DFT results

alpha-aluminium oxide (R3̄c), Mg_Al–Y_Al center, charge 0, spin 1/2, about C1 symmetry, nucleus: Al with 6 O at 1.80 to 1.99 Å, 1.97 Å from the atom with the most spin by DD-PBE0 on HSE06 geometries (remark: the isotropic part lacks core polarization) → isotropic component of the aluminum-27 hyperfine interaction -16.6 MHz, axial part b of the aluminum-27 hyperfine interaction (A∥ = A_iso + 2b) -0.51 MHz
2H-aluminium nitride, K_Al, charge +1, spin 3/2, about C3v symmetry, nucleus: Al with 4 N at 1.86 to 1.91 Å, 1.91 Å from the atom with the most spin, mean of 3 alike by r2SCAN on HSE06 geometries (remark: a state with opposed spins is lower; the ground state is unsure; the isotropic part lacks core polarization) → isotropic component of the aluminum-27 hyperfine interaction -7.61 MHz, axial part b of the aluminum-27 hyperfine interaction (A∥ = A_iso + 2b) 0.19 MHz
cubic yttrium(III) oxide, Al_Y–Al_Y center, charge -1, spin 1/2, on the Y site with 6 O at a mean 2.28 Å and the Y site with 6 O at a mean 2.28 Å, about C1 symmetry, nucleus: Al with 4 O at 1.81 to 1.89 Å, part of the defect, 6.27 Å from the atom with the most spin by DFT-HSE06 (remark: the isotropic part lacks core polarization) → isotropic component of the aluminum-27 hyperfine interaction 0.39 MHz, axial part b of the aluminum-27 hyperfine interaction (A∥ = A_iso + 2b) 0.05 MHz
HfZrO4 (Pc), Al on Hf's site next to Y on Zr's site, polar orthorhombic phase, Hf and Zr in alternate (001) planes, charge -1, spin 1/2, about C1 symmetry, nucleus: Al with 6 O at 1.91 to 2.02 Å, part of the defect, 1.93 Å from the atom with the most spin by DFT-HSE06 (remark: this charge is never the stable one; the isotropic part lacks core polarization) → isotropic component of the aluminum-27 hyperfine interaction -26.1 MHz, axial part b of the aluminum-27 hyperfine interaction (A∥ = A_iso + 2b) 1.02 MHz
cubic indium sesquioxide, Al_In–N_O center, charge +2, spin 1/2, on the In site with 6 O at a mean 2.19 Å, about C1 symmetry, nucleus: Al with 4 O at 1.85 to 1.96 Å and 1 N at 1.91 Å, part of the defect, 1.91 Å from the atom with the most spin by r2SCAN on HSE06 geometries (remark: the isotropic part lacks core polarization) → isotropic component of the aluminum-27 hyperfine interaction -23.0 MHz, axial part b of the aluminum-27 hyperfine interaction (A∥ = A_iso + 2b) 1.29 MHz
monoclinic gallia, Al_Ga–Mg_Ga center, charge +1, spin 1, on the Ga site with 6 O at a mean 2.00 Å and the Ga site with 6 O at a mean 2.00 Å, about C1 symmetry, nucleus: Al with 6 O at 1.88 to 2.00 Å, part of the defect, 4.9 Å from the atom with the most spin by DD-PBE0 on HSE06 geometries (remark: the isotropic part lacks core polarization) → isotropic component of the aluminum-27 hyperfine interaction -7.90 MHz, axial part b of the aluminum-27 hyperfine interaction (A∥ = A_iso + 2b) 0.59 MHz
zircon-type hafnium(IV) silicate, Al_Si–P_Si center, charge -1, spin 1/2, about C1 symmetry, nucleus: Al with 4 O at 1.72 to 1.73 Å, part of the defect, 3.75 Å from the atom with the most spin by r2SCAN on HSE06 geometries (remark: this charge is never the stable one; the isotropic part lacks core polarization) → isotropic component of the aluminum-27 hyperfine interaction -0.20 MHz, axial part b of the aluminum-27 hyperfine interaction (A∥ = A_iso + 2b) 0.24 MHz
rutile TiO2 (P42/mnm), Al on Ti's site next to Ga on Ti's site, charge -1, spin 1/2, about C1 symmetry, nucleus: Al with 6 O at 1.86 to 1.96 Å, part of the defect, 1.96 Å from the atom with the most spin by PBEsol on HSE06 geometries (remark: this charge is never the stable one; the isotropic part lacks core polarization) → isotropic component of the aluminum-27 hyperfine interaction -15.9 MHz, axial part b of the aluminum-27 hyperfine interaction (A∥ = A_iso + 2b) 0.62 MHz